First-principles data

With PBEsol, we obtain for a film with its surfaces parallel to the (100) planes of NaZnSb (about 9 Å thick, with Mg for the outermost Zn) a CBM depth below vacuum of 3.20 eV.

Calculations on In2Al3As5 (C2) with PBE yield a unit-cell parameter a of 13.17 angstrom, a cell length b of 5.906 angstrom and a lattice parameter c of 9.313 angstrom.

With MACE-MPA-0 (machine-learned potential), we obtain for Zn(Al) in chalcopyrite AgAlSe₂ (1 in 8) a substitution energy E_sub of 0.81 eV.

With PBE, we obtain for a (010) slab of B33 ZrNi (5.0 Å film) a WF of 3.47 eV.

With PET-OMat-S (machine-learned potential), we obtain for tetragonal Hf₃C₂N (No. 139) an isotropic shear modulus μ (Hill approximation) of 179.8 GPa, a modulus of elasticity (Hill average) of 433.4 GPa, a C11 of 478.8 GPa, a C12 of 149.9 GPa, a C13 of 106.5 GPa and a C33 of 522.7 GPa.

Calculations on Cl substituting for O in cubic ReO3 (Pm-3m) (1 in 24) with PBE (remark: doubtful) yield an electronic density of states near the Fermi level (within about 0.4 eV) of 0.286 states/eV per atom.

Calculations on orthorhombic GeC₂O₆ (No. 21) with MACE-MPA-0 (machine-learned potential) yield a V/N of 10.8 Å^3/atom.

With r²SCAN, we obtain for a (110) slab of cubic BaCl₂ (No. 225) (7.7 Å film) a CBM depth below vacuum of 0.95 eV.